Simulation summary

r2SCAN on HSE06 geometries predicts that the carbon-yttrium pair (C_O–Y_Hf) in ordered Hf0.5Zr0.5O2 (Pc, monoclinic) (polar orthorhombic phase, Hf and Zr in alternate (001) planes, charge 0, spin 1/2, on the O site with 2 Hf and 2 Zr at a mean 2.19 Å, about C1 symmetry, nucleus: O with 2 Zr at 1.99 to 2.15 Å and 1 Y at 2.25 Å, 2.62 Å from the atom with the most spin) (remark: this charge is never the stable one; the sign means little, as η is near 1) has a ¹⁷O quadrupole coupling constant of 0.99 MHz.
r2SCAN on HSE06 geometries gives a tantalum substitutional on aluminum in α-aluminum(III) oxide (R-3c, rhombohedral) (charge +1, spin 1/2, about C1 symmetry, nucleus: O with 3 Al at 1.84 to 2.01 Å and 1 Ta at 1.99 Å, 1.99 Å from the atom with the most spin) a ¹⁷O quadrupole coupling constant of 1.70 MHz and a spin density integrated over the atom's Voronoi cell of 0.071 electrons.
r2SCAN on HSE06 geometries predicts that the tin-tantalum pair (Sn_Hf–Ta_Hf) in monoclinic hafnium(IV) oxide (P21/c, monoclinic) (charge 0, spin 1/2, about C1 symmetry, nucleus: O with 2 Hf at 2.02 to 2.10 Å and 1 Sn at 2.08 Å, 2.08 Å from the atom with the most spin) (remark: this charge is never the stable one) has a ¹⁷O quadrupole coupling constant of -2.89 MHz and a spin density integrated over the atom's Voronoi cell of 0.059 electrons.
r2SCAN on HSE06 geometries predicts that Mn on Zr's site in monoclinic ZrO2 (P21/c) (charge 0, spin 3/2, about C1 symmetry, nucleus: O with 1 Mn at 1.84 Å and 2 Zr at 2.10 to 2.18 Å, 1.84 Å from the atom with the most spin) has a ¹⁷O quadrupole coupling constant of -4.38 MHz and a spin density integrated over the atom's Voronoi cell of 0.043 electrons.
r2SCAN on HSE06 geometries predicts that the aluminum-fluorine pair (Al_Si–F_O) in hafnium(IV) silicate (I41/amd, tetragonal) (charge -1, spin 1/2, about Cs symmetry, nucleus: O with 1 Si at 1.60 Å and 2 Hf at 2.14 to 2.18 Å, 2.14 Å from the atom with the most spin) (remark: this charge is never the stable one; the sign means little, as η is near 1) has a ¹⁷O quadrupole coupling constant of 2.57 MHz.